Simulation summary

Formula  Case  Functional  Remark  Atoms-in-molecules (AIM) charge on F with the core vacancy present and its charge counted [e]  ΔN_Bader of the adsorbate (core-hole state minus ground state, overestimates charge transfer)
β-Si₃N₄ (101̄0) facet functionalized with NH₂ at 4.5/nm² and NH at 4.5/nm²  F atom (bonded to W; one of 6 alike) of intact adsorbed WF6, adsorbed at an areal density of 0.76/nm²  r2SCAN on r2SCAN+rVV10 geometries  a bond of the surface opens; less sure, as electrons probably drifted into a level that the hole pulls down  0.04  0.30